an O vacancy with two H inside, in amorphous InGaZnO (cation ratio In:Ga:Zn = 1:1:4) (averaged over sites) was studied in DD-PBE0 (remark: a learned potential made the glass; not checked against measurements), where its reaction energy per H of filling the vacancy from H2 gas (negative if favourable) (charge 0 when empty and 0 when filled, Fermi level at the conduction band minimum) equals 0.03 eV and its reaction energy per H of filling the vacancy from H2 gas (negative if favourable) (charge +2 when empty and 0 when filled, Fermi level at the conduction band minimum) equals -0.56 eV.

an H-occupied O vacancy in amorphous In-Ga oxide with In:Ga = 1:2 (averaged over 6 sites with In1Ga2 surroundings) was studied in hybrid DFT (HSE06) (remark: a learned potential made the glass; not checked against measurements), where its reaction energy per H of filling the vacancy from H2 gas (negative if favourable) (charge 0 when empty and +1 when filled, Fermi level at the conduction band minimum) equals -0.15 eV and its reaction energy per H of filling the vacancy from H2 gas (negative if favourable) (charge +2 when empty and +1 when filled, Fermi level at the conduction band minimum) equals -0.32 eV.